| compound | symmetry | system | method | WF [eV] |
|---|---|---|---|---|
| A15 Mo3Pt | Pm-3n | (221) surface | r²SCAN+rVV10 | 4.4 |
| Rh₂Bi₃ | No. 194 | (101̄0)-oriented surface | DFT-r2SCAN | 4.1 |
| SrIrGa₃ | No. 63 | (221)-oriented surface | DFT-r2SCAN | 2.9 |
| BaAu₅ | No. 191 | (112̄0)-oriented surface | DFT-r2SCAN | 4.2 |
| MgNi₂Sb | No. 194 | (213̄0)-oriented surface, non-spin-polarized | DFT-r2SCAN | 4.4 |
| ZrPdSi | Pnma | (112) surface | DFT-r2SCAN | 4.2 |
| CrO₂ | No. 62 | (201)-oriented surface | DFT-r2SCAN | 6.2 |
| Eu₃CdO | No. 221 | (211)-oriented surface | DFT-r2SCAN | 2.5 |